Computed values

When SnZnO2 (P4mm, No. 99) is calculated with LDA, the lowest optical phonon frequency at Γ (imaginary shown as negative) is 153.9 cm⁻¹. When TiS (P-6m2, No. 187) (uniaxially strained by +2% along [0001]) is calculated with GFN1-xTB (tight binding), the lowest optical phonon frequency at Γ (imaginary shown as negative) is 236.4 cm⁻¹.